Simulation summary

compound, system, functional, remark, log10 of the uptake-rate selectivity for bare Si over Si3N4 at 400 °C, log10 of the uptake-rate selectivity for bare Si over Si3N4 at 500 °C, log10 of the uptake-rate selectivity for bare Si over Si3N4 at 600 °C
"bare Si(100), with buckled dimers (p(2×2)) versus amorphous Si3N4 with 4.3 NH2 and 4.3 NH per nm²", "initial uptake of SiHCl3 with no inhibitor, precursor pressure at the surface 10 Pa", transition-state theory on r²SCAN+rVV10 (no better than guessing on published processes), "this method missed its lab check on sticking probabilities; first steps on ideal surfaces, not a film's selectivity; one patch of a glass that a learned potential made; the slab has a lower form; this approach missed its lab check on selectivity; uptake on Si3N4 may be too low", 1.2, 1.1, 0.9